Computed values

According to B2GP-PLYP-D3(BJ)//ωB97X-D3(BJ), dissociative electron capture by Si(NC4H8) in the gas phase to form Si⁻ and NC4H8 (ligand: pyrrolidino) (remark: not checked against measurements) has a 0 K thermochemical threshold energy of 2.64 eV. According to B2GP-PLYP-D3(BJ)//ωB97X-D3(BJ), the gas-phase dissociative electron attachment e⁻ + In(hmds) → In⁻ + hmds (hmds: bis(trimethylsilyl)amido) (remark: not checked against measurements; an atom's spin-orbit lowering may be too small) has a 0 K thermochemical threshold energy of 3.50 eV. At the B2GP-PLYP-D3(BJ)//ωB97X-D3(BJ) level, the polar dissociation of an isolated HfHF2 molecule to HfF2⁺ and H⁻ by electron impact (remark: not checked against measurements) shows a 0 K thermochemical threshold energy of 10.07 eV. According to PBE0-D3(BJ)//ωB97X-D3(BJ), the gas-phase ion-pair formation e⁻ + ZrCl4(py) → ZrCl4⁻ + pyridine⁺ + e⁻ (py: pyridine) (remark: not checked against measurements) has a 0 K thermochemical threshold energy of 8.32 eV. At the PBE0-D3(BJ)//ωB97X-D3(BJ) level, the gas-phase dissociative ionization e⁻ + AlMe2(vinyl) → AlMe2 + C2H3⁺ + 2 e⁻ (remark: not checked against measurements) shows a 0 K thermochemical threshold energy of 12.44 eV. According to ωB97M-V//ωB97X-D3(BJ), the gas-phase dissociative ionization e⁻ + Ru(MeCp)2 → Ru(MeCp) + MeCp⁺ + 2 e⁻ (remark: not checked against measurements; a ground state's spin is unsure) has a 0 K thermochemical threshold energy of 13.86 eV. According to ωB97M-V//ωB97X-D3(BJ), the gas-phase ion-pair formation e⁻ + ZrCp2Me → ZrCpMe⁺ + Cp⁻ + e⁻ (remark: not checked against measurements) has a 0 K thermochemical threshold energy of 8.71 eV. According to PBE0-D3(BJ)//ωB97X-D3(BJ), the gas-phase dissociative electron attachment e⁻ + AlMe2(nBu) → AlMe(nBu)⁻ + CH3 (remark: not checked against measurements) has a 0 K thermochemical threshold energy of 2.56 eV. According to ωB97M-V//ωB97X-D3(BJ), the gas-phase dissociative ionization e⁻ + InH2Br → InHBr⁺ + H + 2 e⁻ (remark: not checked against measurements) has a 0 K thermochemical threshold energy of 10.17 eV. According to ωB97M-V//ωB97X-D3(BJ), the gas-phase dissociative ionization e⁻ + Ru(CO)2(PMe3) → Ru(CO)(PMe3)⁺ + CO + 2 e⁻ (remark: not checked against measurements; far from the other functionals) has a 0 K thermochemical threshold energy of 7.48 eV. According to r²SCAN-D4//ωB97X-D3(BJ), the gas-phase dissociative electron attachment e⁻ + HfOCl → HfCl⁻ + O (remark: not checked against measurements) has a 0 K thermochemical threshold energy of 7.29 eV. According to PBE0-D3(BJ)//ωB97X-D3(BJ), the dissociation of an isolated InCl(AsH3) molecule into In(AsH3) and Cl⁻ upon capture of a free electron (remark: not checked against measurements) has a 0 K thermochemical threshold energy of 0.92 eV. At the ωB97M-V//ωB97X-D3(BJ) level, the gas-phase ion-pair formation e⁻ + NiCl2(thf) → NiCl2⁻ + THF⁺ + e⁻ (thf: tetrahydrofuran) (remark: not checked against measurements) shows a 0 K thermochemical threshold energy of 7.32 eV. According to r²SCAN-D4//ωB97X-D3(BJ), the gas-phase ion-pair formation e⁻ + Ir(iPr-amd) → Ir⁻ + iPr-amd⁺ (rearranged) + e⁻ (iPr-amd: N,N'-diisopropylacetamidinato) (remark: not checked against measurements) has a 0 K thermochemical threshold energy of 7.30 eV. At the r²SCAN-D4//ωB97X-D3(BJ) level, the gas-phase dissociative ionization e⁻ + YH(OEt)2 → YH(OEt)⁺ + OEt + 2 e⁻ (remark: not checked against measurements; a structure keeps a stray imaginary mode) shows a 0 K thermochemical threshold energy of 10.31 eV. At the r²SCAN-D4//ωB97X-D3(BJ) level, the gas-phase dipolar dissociation e⁻ + TiS → Ti⁺ + S⁻ + e⁻ (remark: not checked against measurements) shows a 0 K thermochemical threshold energy of 9.52 eV. At the CCSD(T)//ωB97X-D3(BJ) level, the gas-phase dissociative electron attachment e⁻ + n-Si4H10 → SiH3SiH2SiH2SiH2⁻ + H (parent molecule: tetrasilane) (remark: not checked against measurements) shows a 0 K thermochemical threshold energy of 1.66 eV. At the r²SCAN-D4//ωB97X-D3(BJ) level, the gas-phase dissociative electron attachment e⁻ + RhCp(CO)(PH3) → RhCp(PH3)⁻ + CO (remark: not checked against measurements) shows a 0 K thermochemical threshold energy of 1.67 eV. According to ωB97M-V//ωB97X-D3(BJ), the gas-phase dissociative ionization e⁻ + Zn(NEtMe) → Zn + NEtMe⁺ (rearranged) + 2 e⁻ (remark: not checked against measurements) has a 0 K thermochemical threshold energy of 5.53 eV. At the B2GP-PLYP-D3(BJ)//ωB97X-D3(BJ) level, e + C2F3Cl → F + CFClCF+ + 2e (dissociative ionization, gas phase) (parent molecule: chlorotrifluoroethylene) (remark: this method's mean absolute error is over its lab check's limit; a ground state's spin is unsure) shows a 0 K thermochemical threshold energy of 15.01 eV. According to CCSD(T)//ωB97X-D3(BJ), the gas-phase dissociative electron attachment e⁻ + SiBr(OMe)2 → SiBr(OMe) + OCH3⁻ (remark: not checked against measurements) has a 0 K thermochemical threshold energy of 1.36 eV. At the B2GP-PLYP-D3(BJ)//ωB97X-D3(BJ) level, the gas-phase dissociative electron attachment e⁻ + MoCl2(NCMe)2 → MoCl(NCMe)2 + Cl⁻ (NCMe: acetonitrile) (remark: not checked against measurements) shows a 0 K thermochemical threshold energy of 1.13 eV. According to r²SCAN-D4//ωB97X-D3(BJ), the gas-phase ion-pair formation e⁻ + RuO2Cl2 → RuOCl2⁺ + O⁻ + e⁻ (remark: not checked against measurements) has a 0 K thermochemical threshold energy of 12.21 eV. According to B2GP-PLYP-D3(BJ)//ωB97X-D3(BJ), the polar dissociation of an isolated InFBr2 molecule to InBr2⁺ and F⁻ by electron impact (remark: not checked against measurements) has a 0 K thermochemical threshold energy of 8.83 eV. According to B2GP-PLYP-D3(BJ)//ωB97X-D3(BJ), the gas-phase dissociative electron attachment e⁻ + GeH(NMe2)2 → GeH(NMe2) + NMe2⁻ (remark: not checked against measurements) has a 0 K thermochemical threshold energy of 0.83 eV. At the CCSD(T)//ωB97X-D3(BJ) level, the gas-phase ion-pair formation e⁻ + ZnEtCl → ZnCl⁻ + C2H5⁺ + e⁻ (remark: not checked against measurements) shows a 0 K thermochemical threshold energy of 9.03 eV. According to r²SCAN-D4//ωB97X-D3(BJ), e + MoFCl → F + MoCl+ + 2e (dissociative ionization, gas phase) (remark: not checked against measurements) has a 0 K thermochemical threshold energy of 13.43 eV. At the r²SCAN-D4//ωB97X-D3(BJ) level, the gas-phase ion-pair formation e⁻ + PH → P⁺ + H⁻ + e⁻ (remark: not checked against measurements) shows a 0 K thermochemical threshold energy of 13.04 eV. According to ωB97M-V//ωB97X-D3(BJ), the gas-phase ion-pair formation e⁻ + InMe2(acac) → InMe(acac)⁺ + CH3⁻ + e⁻ (acac: acetylacetonato) (remark: not checked against measurements) has a 0 K thermochemical threshold energy of 8.55 eV. At the r²SCAN-D4//ωB97X-D3(BJ) level, the MgCl⁻ + SH channel of dissociative attachment to MgCl(SH) in the gas phase (remark: not checked against measurements) shows a 0 K thermochemical threshold energy of 2.04 eV. At the CCSD(T)//ωB97X-D3(BJ) level, the gas-phase ion-pair formation e⁻ + InEt2Cl → InEt2⁺ + Cl⁻ + e⁻ (remark: not checked against measurements) shows a 0 K thermochemical threshold energy of 6.52 eV. According to ωB97M-V//ωB97X-D3(BJ), the gas-phase dissociative electron attachment e⁻ + AlMe(tBu) → Al(tBu) + CH3⁻ (remark: not checked against measurements) has a 0 K thermochemical threshold energy of 1.76 eV.